DFT results

At the r2SCAN level, FeCo2Pt8 (space group C2/m) shows a mean Bader charge (Fe) of 1.01 e, a mean Bader charge (Co) of 0.68 e and a mean Bader charge (Pt) of -0.30 e. At the r2SCAN level, KCoZnH6 (space group P312) shows an electron density of states mass of 2.1 m_e, an effective density of conduction states at 300 K of 7.6e+19 per cm³, a distance to the next conduction band of 1.74 eV, a hole mass of 6.0 m_e, a hole density of states mass of 6.3 m_e and an effective density of valence states at 300 K of 3.9e+20 per cm³. According to r2SCAN with spin–orbit coupling, C2H5N9O (space group P21/c) has a valence spin splitting of 0.00 meV, a valence spin splitting coefficient α of 0.00 eV Å, a conduction spin splitting of 0.00 meV and a conduction spin splitting coefficient α of 0.00 eV Å. At the r2SCAN+rVV10 level, C7H18N2O6 (space group P21) shows a bulk modulus of 19 GPa. According to r2SCAN+rVV10, Sr2(CN2)I2 (space group C2/m) has a formation energy of -1.42 eV/atom. According to r2SCAN, Sc2Au2Al (space group P4/mbm) has a states at Fermi level with spin-orbit coupling of 0.63 per eV per atom. According to r2SCAN, Pd6Ga2P (space group P-62m) has a plasma frequency of 4.60 eV, a rms Fermi velocity of 5.89 ×10⁵ m/s, a resistivity times mean free path of 14.4 ×10⁻¹⁶ Ω m², a lowest plasma frequency of 4.13 eV, a highest plasma frequency of 5.43 eV and a resistivity times mean free path along best axis of 10.6 ×10⁻¹⁶ Ω m². According to r2SCAN, Co3MnSe4 (space group P-43m) has an elastic constant (C11) of 61.3 GPa, an elastic constant (C12) of 17.7 GPa and an elastic constant (C44) of 25.2 GPa. At the r2SCAN level, Ba2ScPt7As3 (space group I-4m2) shows a width of hyperbolic range of 0.00 eV and a mean interband ε2 from 800 to 2500 nm of 34. According to r2SCAN, EuRu2As2 (space group I4/mmm) has a bulk modulus of 81 GPa. At the r2SCAN level, CrRh2S4 (space group P4122) shows a states at the Fermi level per eV per atom of its element (Cr 3d) of 0.35, a states at the Fermi level per eV per atom of its element (Rh 4d) of 0.77 and a states at the Fermi level per eV per atom of its element (S 3p) of 0.28. At the r2SCAN+U level, Rb2WClF6 (space group P1) shows a mean Bader basin volume (Rb) of 27.1 Å³, a mean Bader basin volume (W) of 9.6 Å³, a mean Bader basin volume (Cl) of 37.2 Å³ and a mean Bader basin volume (F) of 16.5 Å³.